GaCuMgSe3 [Cm] by rMS-RPBEl => computed lowest direct band-gap energy E_dir 0.468 eV
Au4Mn [I4/m] by r²SCAN => lattice constant a 6.521 angstrom, unit cell dimension c 4.007 angstrom, density 16.43 g/cm3, average nearest-neighbor distance 2.850 angstrom; vs lab value: a = 6.45, c = 4.03 Å (D1a), density = 16.7 g/cm³ (ordered tetragonal)
ZnSiO3 [C2/m] by r²SCAN (remark: without LO-TO splitting) => highest-frequency Γ mode without LO–TO splitting 928 cm⁻¹
CsAuZnTe2 [Cmme] by GGA-PBEsol => average ε∞ 6.978, static refractive index n(0) averaged over directions 2.642
CaSr3O4 [P-43m] by r²SCAN => electron band mass 0.42 m_e
Hg2Zn2S3Se [R3m] by PET-OMAD-S (machine-learned potential) => enthalpy of formation -0.45 eV/atom
BaSr2Pb3Se5S [P1] by GGA-PBEsol => cell volume per atom 29.6 Å^3/atom
Ge2S3Se [Pm], (100) plane strained biaxially by -1% by r2SCAN+rVV10 => cell volume per atom 20.4 Å^3/atom
In3BP3As [Amm2] by GGA-PBEsol => Debye characteristic temperature from elastic data 318.6 K
cesium dichlorobromide (CsBrCl2) [R-3m] by vdW-DF-cx => C13 1.17 GPa, C33 41.43 GPa, C44 4.49 GPa, ν (Hill average) 0.254, longitudinal wave speed cL in a polycrystal 2.486 km s⁻¹, vt (polycrystal) 1.428 km s⁻¹
Mn3HgTe4 [P1], -1.5% uniaxial strain along [010] by r2SCAN+rVV10 => largest single-site spin moment (m_max) 4.493 μ_B
AlGa2Te3 [C2/m], uniaxially strained by +1.2% along [010] by r2SCAN+D3(BJ) => lattice constant a 17.65 angstrom, lattice parameter b 4.140 angstrom, unit cell dimension c 10.63 angstrom, density 4.899 g/cm3, average nearest-neighbor distance 2.553 angstrom, minimum first-shell distance around Al 2.464 angstrom
L12 Ni3Ge by HSE12s => cell volume per atom 10.9 Å^3/atom
Pd2Co2Sr3BaN2 [Fmmm], (010) plane strained biaxially by +0.5% by PBEsol+DMFT => largest long-lived d-shell local moment in the paramagnetic state 1.629 μ_B, instantaneous d-shell moment (maximum over sites) 1.987 μ_B
B20 manganese monogermanide by r²SCAN => cell volume per atom 13.8 Å^3/atom
Zn2Hg3Te5 [I-4m2], uniaxially strained by -1.2% along [001] by Stillinger-Weber (force field) => cell volume per atom 31.3 Å^3/atom
Al5P3AsSb [R3m] by r²SCAN => enthalpy of formation -0.57 eV/atom
SnNiLa2 [R3m] by OFR2 => enthalpy of formation -0.46 eV/atom
Co3Si2 [R-3m] by GGA-PBEsol (remark: without LO-TO splitting) => highest-frequency Γ mode without LO–TO splitting 495 cm⁻¹
BiSc3SeTe5 [Cm], (100) plane strained biaxially by -1% by r2SCAN+rVV10 => frequency of the lowest Γ-point optical mode (negative values denote imaginary frequencies) 45.67 cm⁻¹
Cr2WO8 [P-3m1] by r2SCAN+rVV10 (remark: doubtful) => enthalpy of formation -1.94 eV/atom
Bi2Sc3Se [Immm], keeping the Sc3Sb2Se lattice by GGA-PBEsol => frequency of the lowest Γ-point optical mode (negative values denote imaginary frequencies) 40.53 cm⁻¹
GaTa2C [R3m] by HSE => average DOS within approximately ±0.2 eV of the Fermi level 0.292 states/eV per atom, average Fermi velocity 6.562 10⁵ m/s
Ta2Pb [I4/mmm] by r²SCAN (remark: without LO-TO splitting) => highest-frequency Γ mode without LO–TO splitting 162 cm⁻¹